First-principles data

Within GGA-PBEsol, ScGa2In3N6 (space group C2/m) (+3% uniaxial strain along [001], other dimensions held) is found to have an energy difference ΔE with respect to the unstrained lattice of 10.91 meV atom⁻¹ and a longitudinal stress in uniaxial tension (+) or compression (−) of 10.27 GPa.
A sheet of MoS2 (+1.6% uniaxial strain in its plane, at right angles to a shortest lattice vector) was studied in r²SCAN, where its energy difference ΔE with respect to the unstrained lattice equals 2.745 meV atom⁻¹ and its uniaxial membrane stress (negative in compression) equals 1.996 N/m.
Hf3Ti2Ga3 (space group P63/mcm) (+1.2% biaxial strain in the (0001) plane) was studied in PET-OMAD-S (machine-learned potential), where its energy difference ΔE with respect to the unstrained lattice equals 3.961 meV atom⁻¹ and its direction-averaged in-plane stress σip (positive for tension) equals 2.882 GPa.
Within PBE+D3(BJ), ordered Cd0.5Hg0.5S0.25Te0.75 (space group Pm, No. 6) ((100) in-plane biaxial strain of +2.4%) is found to have an energy difference ΔE with respect to the unstrained lattice of 3.589 meV atom⁻¹ and a direction-averaged in-plane stress σip (positive for tension) of 0.711 GPa.
ZnSiO3 (space group C2/m, No. 12) (+3% [010] uniaxial strain, lateral dimensions fixed) was studied in rigid-ion Morse (force field) (remark: doubtful: it relaxed to a cell whose proportions differ from the given one's by over 8%), where its energy difference ΔE with respect to the unstrained lattice equals 7.894 meV atom⁻¹ and its longitudinal stress in uniaxial tension (+) or compression (−) equals 7.473 GPa.
ordered FeW0.5Mo0.5O4 (space group P2, No. 3) ((010) in-plane biaxial strain of +0.8%) was studied in PET-OMat-S (machine-learned potential), where its energy difference ΔE with respect to the unstrained lattice equals 0.948 meV atom⁻¹ and its direction-averaged in-plane stress σip (positive for tension) equals 1.628 GPa.
Within SevenNet-0 (machine-learned potential), MnRuCo2Pt2Ni2 (space group P4/mmm) (-1.2% biaxial strain in the (001) plane) (remark: doubtful: it relaxed to a cell whose proportions differ from the given one's by over 8%) is found to have an energy difference ΔE with respect to the unstrained lattice of 0.836 meV atom⁻¹ and a direction-averaged in-plane stress σip (positive for tension) of -0.935 GPa.
FeRuTi2O6 (space group R3, No. 146) (ε_[11-20] = -1.5%, uniaxial) was studied in PET-MAD-S 1.6 (machine-learned potential), where its energy difference ΔE with respect to the unstrained lattice equals 0.895 meV atom⁻¹ and its longitudinal stress in uniaxial tension (+) or compression (−) equals -2.113 GPa.
Within GGA-PBE, ordered Hf0.5Ti0.5O2 (space group P2_1/m, No. 11) ((010) in-plane biaxial strain of -1.2%) is found to have an energy difference ΔE with respect to the unstrained lattice of 2.886 meV atom⁻¹ and a direction-averaged in-plane stress σip (positive for tension) of -2.972 GPa.
A sheet of W2NbS6 (both in-plane lattice constants changed by -1%) was studied in MACE-MPA-0 (machine-learned potential), where its energy difference ΔE with respect to the unstrained lattice equals 2.992 meV atom⁻¹ and its mean normal membrane stress (tension positive) equals -1.626 N/m.
SiC (space group I-4m2, No. 119) ((001) in-plane biaxial strain of +1%) was studied in GGA-PBEsol (remark: doubtful), where its energy difference ΔE with respect to the unstrained lattice equals 1.958 meV atom⁻¹.
Within SevenNet-0 (machine-learned potential), Au2MnBa (space group P4/mmm, No. 123) ((110) in-plane biaxial strain of -1%) is found to have an energy difference ΔE with respect to the unstrained lattice of 0.922 meV atom⁻¹ and a direction-averaged in-plane stress σip (positive for tension) of -0.618 GPa.